First-principles data

monoclinic HfO2 [P21/c], interstitial Co, net spin 2 μB at charge +1 and 1 μB at charge 0, in a metastable form at charge 0 / r²SCAN (remark: such energies were too low in their lab check) / vertical photoionization energy (electron release from charge 0): 1.93 eV